First-principles data

r²SCAN predicts that cubic Pt₅Cu₅B₂ [F4̄3m, cubic] has a stiffness matrix element C11 of 286 GPa, a stiffness matrix element C12 of 189 GPa and a stiffness matrix element C44 of 52.3 GPa. r²SCAN gives imiterite (Ag₂HgS₂) a n(Ag 4d) per atom summed over filled states of 9.8, an occupied Ag 4d band center relative to the valence band maximum of -3.17 eV, a n(Hg 5d) per atom summed over filled states of 9.9, an occupied Hg 5d band center relative to the valence band maximum of -6.78 eV, a n(S 3p) per atom summed over filled states of 4.9 and an occupied S 3p band center relative to the valence band maximum of -2.64 eV. r²SCAN gives Y2Sc3Ir2 [C2/m] a V/N of 23 Å³/atom. r2SCAN+U gives tetragonal Sr₂MnO₃Cl [P4/nmm, tetragonal] an average Bader volume of Sr of 16.4 Å³, an average Bader volume of Mn of 8.3 Å³, an average Bader volume of O of 13.8 Å³ and an average Bader volume of Cl of 27.7 Å³. r²SCAN predicts that rhombohedral ordered Cs₀.₂₅Na₀.₇₅NO₃ [R32, rhombohedral] has a shortest N–O bond length of 1.24 Å, a shortest Na–O bond length of 2.33 Å and a shortest Cs–O bond length of 2.96 Å. r2SCAN+rVV10 gives tetragonal SrSnAs [P4/nmm, tetragonal] a D(EF) with spin-orbit interaction of 0.29 per eV per atom. r²SCAN predicts that tetragonal Mg₃PdCu₂ [P4/mmm, tetragonal] has a shortest Mg–Cu bond length of 2.71 Å and a shortest Mg–Pd bond length of 2.72 Å. r²SCAN gives tetragonal CeAcPa₂O₈ [I4̄m2, tetragonal] a n(Ac 5f) per atom summed over filled states of 0.5, an occupied Ac 5f band center relative to the valence band maximum of -4.59 eV, a n(Pa 6d) per atom summed over filled states of 1.5, an occupied Pa 6d band center relative to the valence band maximum of -6.09 eV, a n(Pa 5f) per atom summed over filled states of 1.5 and an occupied Pa 5f band center relative to the valence band maximum of -4.54 eV. r²SCAN predicts that hexagonal Hf₃Ru₃GeSi₂ [P6̄2m, hexagonal] (remark: metallic, and in good metals electrons carry most of the heat) has a bulk/shear modulus ratio of 1.92, a longitudinal wave velocity of 5.61 km/s, a shear wave velocity of 3.11 km/s, a mean acoustic wave velocity of 3.46 km/s, a Debye characteristic temperature of 411 K and an amorphous limit of the lattice thermal conductivity of 1.0 W/m-K. r²SCAN gives orthorhombic PrIrGe₂ [Immm, orthorhombic] a free-carrier plasma frequency of 3.04 eV, an RMS Fermi velocity of 4.35 ×10⁵ m/s, an interconnect figure of merit ρλ of 25.4 ×10⁻¹⁶ Ω m², a ħω_p,min of 2.17 eV, a maximum plasma energy ħω_p of 4.28 eV and a ρλ along the most favorable axis of 13.6 ×10⁻¹⁶ Ω m². r2SCAN + SOC predicts that trigonal ZrCrAs₂ [P3̄m1, trigonal] has a magnetic anisotropy energy density of 0.28 MJ/m³ and a magnetocrystalline energy of 0.13 meV per magnetic atom. r2SCAN + SOC gives monoclinic Sr₂AgGaF₈ [C2/m, monoclinic] a VB spin splitting of 0.00 meV, a spin-splitting parameter α of the valence band of 0.00 eV Å, a spin splitting ΔCB of 0.00 meV and a spin-splitting coefficient αCB of 0.00 eV Å. r²SCAN predicts that orthorhombic Y₆Rh₅In [Immm, orthorhombic] has a CIELAB lightness L* of 69, a CIELAB a* (+ red, − green) of 8, a b* of 4 and a C* value in CIELAB color space of 9. r²SCAN predicts that tetragonal Ti₈Pt₃Ag [P4/mmm, tetragonal] has an average Bader volume of Ti of 12.7 Å³, an average Bader volume of Pt of 23.0 Å³ and an average Bader volume of Ag of 22.6 Å³. r2SCAN+U gives monoclinic AgNiF₅ [C2/c, monoclinic] a hole mass parallel to the c-axis of 1.8 m_e and a mh* along b of 3.0 m_e. r²SCAN gives tetragonal HfTiTaPd [P4mm, tetragonal] a formation energy of -0.3 eV per atom.